r2SCAN on rescaled PBEsol geometries predicts that (0001) cleavage with Y replacing Co atoms at the fracture plane in cobalt (Co) (P6_3/mmc, no. 194) (Γ_Y = 4.78 nm⁻² (1 per 4 primitive 2D cells), cell charge q = 0, cleaved between atomic planes spaced by 1.98 Å) (remark: not checked against measurements) has a change in rigid work of separation per Y atom relative to the pure crystal of -0.82 eV, a σ_max of the rigid traction–separation curve (estimated at the PBEsol peak position) of 26.7 GPa and a relative change in maximum cleavage stress compared with the pristine crystal, estimated at the PBEsol peak-stress separation of -23.2 %.